Calculated properties

Within PBEsol ΔSCF on r2SCAN+rVV10 geometries, an F atom (bonded to Hf; one of 2 alike) of intact adsorbed HfF4 on hydroxylated monoclinic HfO2(-111) surface (2.3 terminal OH/nm², 2.3 bridging OH/nm²) (at a coverage of 0.76/nm²) (remark: not checked against measurements) is found to have a F 1s BE shift (reference: F attached to Hf in HfF4 vapor) of -3.26 eV.
An F atom (in F5W; bonded to W; one of 5 alike) of reacted WF6 (split into CH3F5W (with CH3 from the slab, with no bond to the surface) and F (on Si)) on α-cristobalite SiO2(101) with 4.9 Si-CH3 per nm² (coverage 0.61 per nm²) was studied in HSE06 ΔSCF on r2SCAN+rVV10 geometries (remark: not checked against measurements; other products may be lower), where its F 1s BE shift (reference: F attached to W in WF6 vapor) equals -2.15 eV.
Within HSE06 ΔSCF on r2SCAN+rVV10 geometries, an F atom (bonded to Hf) of intact adsorbed HfF4 on (0001)-oriented α-Al2O3 with its surface hydroxylated to 15.3 bridging OH per nm² (at a coverage of 0.73/nm²) (remark: not checked against measurements) is found to have a F 1s BE shift (reference: F attached to Hf in HfF4 vapor) of -5.18 eV.
Al on Zr's site next to interstitial F in monoclinic ZrO2 (space group P21/c) (charge -2, on the O site with 3 Zr at 2.05 to 2.16 Å, atom: F with 3 Zr at 2.16 to 2.45 Å, 7 O at 2.39 to 2.77 Å and 1 Al at 2.74 Å, part of the defect) was studied in HSE06 ΔSCF on r2SCAN geometries (remark: such values missed their lab check, which had only other elements), where its F 1s XPS chemical shift vs. F on the O site (q = +1) equals -1.88 eV.
Antimony on a lattice site paired with a fluorine interstitial in c-elemental silicon (charge 0, atom: F with 1 Si at 1.76 Å, part of the defect) was studied in r2SCAN ΔSCF (remark: such values missed their lab check, which had only other elements; one k-point can split like atoms by about 0.3 eV), where its F 1s binding energy minus that of interstitial fluorine in charge state +1 equals -3.55 eV, its initial-state F 1s binding-energy shift with respect to the F interstitial with charge +1 equals -3.03 eV and its final-state component of the F 1s CLS (vs. F_i with q = +1) equals -0.52 eV.
An F atom (bonded to C, and to Mo of the surface; one of 3 alike) of intact adsorbed hexafluorobutadiene on Mo(110)-(2×1) with 0.5 ML of O in threefold hollow sites (at a coverage of 0.89/nm²) was studied in RPBE ΔSCF on r2SCAN+rVV10 geometries (remark: not checked against measurements; a bond of the surface opens), where its chemical shift ΔE_b of the F 1s photoelectron line against C4F6 vapour (F on C, 1.31 Å from its non-hydrogen neighbour) once the substrate's work function before adsorption is added equals -3.83 eV.